Computed values

r2SCAN+rVV10 gives one adsorbed Pt atom on an Co(0001) substrate (no chemical reaction with the support) (remark: this method missed its lab check) a binding energy against the free atom (positive if bound) of 5.37 eV. HSE06+D3(BJ)//r2SCAN+rVV10 predicts that a single Ti atom adsorbed on clean MgO(100) (no chemical reaction with the support) (remark: the same calculation in r2SCAN+rVV10 missed its lab check) has a binding energy against the free atom (positive if bound) of 1.77 eV. r2SCAN+rVV10 gives an individual Pt adatom on the (2×1) reconstruction of Si(100) with all dimer atoms singly H-terminated (adsorbate–surface reactions permitted) (remark: this method missed its lab check; it reacts with the surface, and a lower structure may well be missing) a binding energy against the free atom (positive if bound) of 5.03 eV. RPBE gives a single Co atom adsorbed on clean ZrN(100) (no chemical reaction with the support) (remark: the same calculation in r2SCAN+rVV10 missed its lab check) a binding energy against the free atom (positive if bound) of 2.47 eV. HSE06+D3(BJ)//r2SCAN+rVV10 gives a lone W adatom on otherwise adsorbate-free α-Al₂O₃(0001) (no chemical reaction with the support) (remark: the same calculation in r2SCAN+rVV10 missed its lab check) a binding energy against the free atom (positive if bound) of 2.20 eV. HSE06+D3(BJ)//r2SCAN+rVV10 predicts that a single Cu adatom on monolayer 1T-HfS2 (unreacted with the surface) (remark: the same calculation in r2SCAN+rVV10 missed its lab check; the program warned about an electronic state) has a binding energy against the free atom (positive if bound) of 2.43 eV. RPBE gives a single W atom adsorbed on the distorted bare (100) surface of cubic TaN (no chemical reaction with the support) (remark: the same calculation in r2SCAN+rVV10 missed its lab check; rests on an intact structure that is metastable against reacting with the surface; a soft, vacancy-free slab, unlike the real crystal) a binding energy against the free atom (positive if bound) of 3.73 eV. RPBE gives a single Mo adatom on TiN(111), with a full layer of O in the places of the next N, and H on one O in three (no chemical reaction with the support) (remark: the same calculation in r2SCAN+rVV10 missed its lab check; rests on an intact structure that is metastable against reacting with the surface; an idealized termination) a binding energy against the free atom (positive if bound) of 1.15 eV.